According to r²SCAN, La3AuIn2 [P-3m1] has a width of the photon-energy interval showing hyperbolic behaviour of 0.00 eV, a chroma in the L*a*b* color space of 5, a lightness index L* of 81, a redness (a*) of -5, a b* of 2 and a lowest of the three principal plasma energies of 2.86 eV.